- S substituting for Ni at the coincidence interface of Si-terminated NiSi2(111) with Si-terminated 3C-SiC(111), one solute atom per 1.13 nm², matched at 9:13 surface cells, rotated by 13.9°, SiC strained by 2.9% and 2.9%: DFT-r2SCAN (remark: not checked against measurements; an idealized interface, with no sites tried inside the SiC; the conductor would break within itself first) free-surface segregation energy from a substitutional site in bulk NiSi2 (negative if bound) (solute on the NiSi2 fracture surface) -3.66 eV